DFT-r2SCAN run on PtTl2 in I4/mcm finished: calculated energy gap including spin-orbit interaction = 0.00 eV [observed: band gap 0 eV (C16, a metal, no gap)]
DFT-r2SCAN run on CaCu2Si in R3m finished: principal EFG component Vzz at the Ca site = -2.55 ×10²¹ V/m², EFG asymmetry (Ca) = 0.00, absolute value of the nuclear quadrupole coupling constant of calcium = 2.51 MHz, position of the highest-frequency peak in the calcium NQR spectrum = 0.539 MHz, principal EFG component Vzz at the Si site = 1.31 ×10²¹ V/m², EFG asymmetry (Si) = 0.00
DFT-r2SCAN run on VRu2Ir6 in C2/m finished: imaginary part of the interband dielectric function at 3 eV = 24, imaginary part of the interband dielectric function at 5 eV = 8.1
r2SCAN+rVV10 run on ZnSn3Sb4 in R3m finished: absorptance averaged over the solar spectrum in the opaque limit = 59 %, daylight transmission at 10 nm thickness = 32 %, width of the hyperbolic frequency range = 0.00 eV, average interband dielectric loss factor ε″ over the 800–2500 nm band = 7.8